Calculated properties

r²SCAN+U run on monoclinic Mn₄Sr₇O₁₂ [P2₁/c], (011) facet, terminated by half a plane of O over O, from the bulk band edges finished: ionization potential = 3.74 eV
HSE06 run on monoclinic HfZrO₄ (HZO) [Pc], pair made of substitutional F on the O site and an O self-interstitial, an ordered alloy (remark: F_O–O_i(-1) has rearranged away from the named sites) finished: binding energy (positive if they attract) (Fermi level at mid-gap) = 0.98 eV